Calculated properties

At the r2SCAN+rVV10 on rev-vdW-DF2 geometries level, an ordered monolayer of the thiol C2H6S (R-SH → RS* + ½ H2, R = ethyl) on bare Cu(100) surface (areal density 5.26 nm⁻², 2-molecule supercell) (remark: not checked against measurements; without the metal adatoms that real thiolates bind) shows an energy of reaction per attached molecule starting from the unfunctionalised substrate and the gas (negative if downhill) of -1.81 eV.